Calculated properties

r²SCAN run on Ba3Zn10In (space group Immm) finished: plasma energy = 3.42 eV, root-mean-square Fermi velocity = 5.07 ×10⁵ m/s, ρ0λ product = 23.3 ×10⁻¹⁶ Ω m², lowest plasma frequency ωp = 2.90 eV, maximum plasma frequency = 3.76 eV, ρ0λ along the best axis = 19.4 ×10⁻¹⁶ Ω m²
r²SCAN run on Sc2PO (space group R-3m) finished: plasma energy = 4.74 eV, root-mean-square Fermi velocity = 6.04 ×10⁵ m/s, ρ0λ product = 13.7 ×10⁻¹⁶ Ω m², lowest plasma frequency ωp = 4.39 eV, maximum plasma frequency = 5.38 eV, ρ0λ along the best axis = 11.4 ×10⁻¹⁶ Ω m²
r²SCAN run on V4GaSnN2 (space group P-6m2) finished: plasma energy = 2.84 eV, root-mean-square Fermi velocity = 2.75 ×10⁵ m/s, ρ0λ product = 20.0 ×10⁻¹⁶ Ω m², lowest plasma frequency ωp = 1.20 eV, maximum plasma frequency = 3.37 eV, ρ0λ along the best axis = 14.2 ×10⁻¹⁶ Ω m²
r²SCAN run on Hf2FeGa (space group P4/mmm) finished: plasma energy = 2.88 eV, root-mean-square Fermi velocity = 3.57 ×10⁵ m/s, ρ0λ product = 22.9 ×10⁻¹⁶ Ω m², lowest plasma frequency ωp = 1.93 eV, maximum plasma frequency = 3.26 eV, ρ0λ along the best axis = 18.4 ×10⁻¹⁶ Ω m²
r²SCAN run on Zr2PtGa (space group P2_1/m) finished: plasma energy = 3.26 eV, root-mean-square Fermi velocity = 3.02 ×10⁵ m/s, ρ0λ product = 15.5 ×10⁻¹⁶ Ω m², lowest plasma frequency ωp = 2.66 eV, maximum plasma frequency = 3.88 eV, ρ0λ along the best axis = 12.0 ×10⁻¹⁶ Ω m²
r²SCAN run on PdCuZnIn (space group F-43m) finished: plasma energy = 8.78 eV, root-mean-square Fermi velocity = 13.0 ×10⁵ m/s, ρ0λ product = 8.29 ×10⁻¹⁶ Ω m²
r²SCAN run on Mg3PdPt2 (space group P4/mmm) finished: plasma energy = 7.14 eV, root-mean-square Fermi velocity = 12.2 ×10⁵ m/s, ρ0λ product = 12.2 ×10⁻¹⁶ Ω m², lowest plasma frequency ωp = 6.63 eV, maximum plasma frequency = 8.06 eV, ρ0λ along the best axis = 9.69 ×10⁻¹⁶ Ω m²
r²SCAN run on ScRh4ZnIn2 (space group P4/mmm) finished: plasma energy = 3.63 eV, root-mean-square Fermi velocity = 6.81 ×10⁵ m/s, ρ0λ product = 27.7 ×10⁻¹⁶ Ω m², lowest plasma frequency ωp = 3.56 eV, maximum plasma frequency = 3.66 eV, ρ0λ along the best axis = 27.5 ×10⁻¹⁶ Ω m²
r²SCAN run on Nb5Se2S2 (space group C2/m) finished: plasma energy = 3.16 eV, root-mean-square Fermi velocity = 3.65 ×10⁵ m/s, ρ0λ product = 20.5 ×10⁻¹⁶ Ω m², lowest plasma frequency ωp = 2.72 eV, maximum plasma frequency = 3.82 eV, ρ0λ along the best axis = 14.7 ×10⁻¹⁶ Ω m²
r²SCAN run on Ti3Zn (space group I4/mmm) finished: plasma energy = 2.68 eV, root-mean-square Fermi velocity = 2.29 ×10⁵ m/s, ρ0λ product = 17.2 ×10⁻¹⁶ Ω m², lowest plasma frequency ωp = 2.25 eV, maximum plasma frequency = 2.87 eV, ρ0λ along the best axis = 15.2 ×10⁻¹⁶ Ω m²
r²SCAN run on Hf2FeRh (space group P4/mmm) finished: plasma energy = 4.69 eV, root-mean-square Fermi velocity = 5.24 ×10⁵ m/s, ρ0λ product = 12.4 ×10⁻¹⁶ Ω m², lowest plasma frequency ωp = 4.42 eV, maximum plasma frequency = 4.82 eV, ρ0λ along the best axis = 11.5 ×10⁻¹⁶ Ω m²
r2SCAN+rVV10 run on Ba6P3S (space group P2_1/c) finished: plasma energy = 0.95 eV, root-mean-square Fermi velocity = 2.04 ×10⁵ m/s, ρ0λ product = 119 ×10⁻¹⁶ Ω m², lowest plasma frequency ωp = 0.84 eV, maximum plasma frequency = 1.08 eV, ρ0λ along the best axis = 93.2 ×10⁻¹⁶ Ω m²